First-principles data

tetragonal Cs2OsO2Cl4 (space group I4/mmm); r2SCAN+rVV10; main component Vzz of the EFG tensor at Os -65.0 ×10²¹ V/m²; η of the EFG at Os 0.00
trigonal CaLaPt2Ga2 (space group P-3m1); r²SCAN; main component Vzz of the EFG tensor at Pt 33.5 ×10²¹ V/m²; η of the EFG at Pt 0.00